compound  space group  method  result
NbO4Ru  #109  r2SCAN  √⟨u²⟩ per Cartesian component for Ru at 0 K 0.029 Å; √⟨u²⟩ per Cartesian component for Nb at 0 K 0.034 Å; √⟨u²⟩ per Cartesian component for O at 0 K 0.053 Å
CrZrTaO6  P42nm  r2SCAN+U  √⟨u²⟩ per Cartesian component for Cr at 0 K 0.036 Å; √⟨u²⟩ per Cartesian component for Zr at 0 K 0.035 Å; √⟨u²⟩ per Cartesian component for Ta at 0 K 0.028 Å; √⟨u²⟩ per Cartesian component for O at 0 K 0.053 Å
Heusler GaNi2Ta  -  r2SCAN  √⟨u²⟩ per Cartesian component for Ni at 0 K 0.049 Å; √⟨u²⟩ per Cartesian component for Ta at 0 K 0.030 Å; √⟨u²⟩ per Cartesian component for Ga at 0 K 0.040 Å
La3Sb5Zr  #193  r2SCAN+rVV10  √⟨u²⟩ per Cartesian component for La at 0 K 0.037 Å; √⟨u²⟩ per Cartesian component for Zr at 0 K 0.037 Å; √⟨u²⟩ per Cartesian component for Sb at 0 K 0.038 Å
BaSb2Sr2  #164  r2SCAN+rVV10  √⟨u²⟩ per Cartesian component for Ba at 0 K 0.045 Å; √⟨u²⟩ per Cartesian component for Sr at 0 K 0.048 Å; √⟨u²⟩ per Cartesian component for Sb at 0 K 0.043 Å
Ti3P-type SiTa3  -  r2SCAN  √⟨u²⟩ per Cartesian component for Ta at 0 K 0.028 Å; √⟨u²⟩ per Cartesian component for Si at 0 K 0.042 Å
Dy4Ge6Rh7  #229  r2SCAN  √⟨u²⟩ per Cartesian component for Dy at 0 K 0.034 Å; √⟨u²⟩ per Cartesian component for Rh at 0 K 0.034 Å; √⟨u²⟩ per Cartesian component for Ge at 0 K 0.038 Å
RbSbF6  R-3  r2SCAN  √⟨u²⟩ per Cartesian component for Rb at 0 K 0.056 Å; √⟨u²⟩ per Cartesian component for Sb at 0 K 0.041 Å; √⟨u²⟩ per Cartesian component for F at 0 K 0.075 Å